DFT results

[BLYP] W5Mo4, (100) film, about 9 Å thick, with Ru for the outermost W: DOS within ~0.2 eV of EF = 0.816 states/eV per atom
[r2SCAN+D3(BJ)] MoSeTe in #58: heat of formation = -0.52 eV/atom